vdW-DF-C09 predicts that Sn-site Ga in TaSnS3Se (Pm) (on 1 of 4 sublattice sites) has a DOS near EF (about ±0.4 eV) of 0.299 states/eV per atom. revPBE gives BaMg4Y (P-6m2) a DOS near EF (about ±0.4 eV) of 0.921 states/eV per atom. r2SCAN predicts that a neutral missing Ti atom (site 1 of 3) in ordered Zr0.5Ti0.5N (Amm2) (calculated in a cell of 24 atoms) has a DOS near EF (about ±0.4 eV) of 0.314 states/eV per atom. revPBE gives Mn2CoIrSi2 (Pmc21) a DOS near EF (about ±0.4 eV) of 0.675 states/eV per atom, a spin polarisation near the Fermi level of -17.03 % and a maximum local spin moment of 2.907 μB. r²SCAN+D3(BJ)-ATM predicts that Pa-site Zr in PaPt3 (P63/mmc) (on 1 of 6 sublattice sites) has a DOS near EF (about ±0.4 eV) of 0.452 states/eV per atom. r2SCAN gives W-site Mo in tungsten tetraboride (Immm) ((001)-oriented, in-plane biaxial strain of +1.5%, 1 of 6 sites doped) a DOS near EF (about ±0.4 eV) of 0.098 states/eV per atom. LDA predicts that C-site O (site 2 of 3) in Hf2Ta3C5 (R-3m) (20% O-doped) has a DOS near EF (about ±0.4 eV) of 0.363 states/eV per atom. LDA gives a neutral S vacancy (site 2 of 4) in TaWMo2S8 (P-6m2) (36-atom cell) a DOS near EF (about ±0.4 eV) of 0.229 states/eV per atom. r2SCAN predicts that GaBSb2 (R3m) has a DOS near EF (about ±0.4 eV) of 0.054 states/eV per atom. r2SCAN gives a neutral Ge-on-Ta antisite in A15 Ta3Ge (Pm-3n) (32-atom cell) a DOS near EF (about ±0.4 eV) of 0.636 states/eV per atom. r²SCAN+rVV10 gives SnPtSSe3 (P3m1) (remark: doubtful: the average over energy may be far from the value at the Fermi level itself, and can even change the other way) a DOS near EF (about ±0.4 eV) of 0.089 states/eV per atom. PBE predicts that In-site Zn in InAl2N2As (I-4m2) (on 1 of 5 sublattice sites) has a DOS near EF (about ±0.4 eV) of 0.175 states/eV per atom.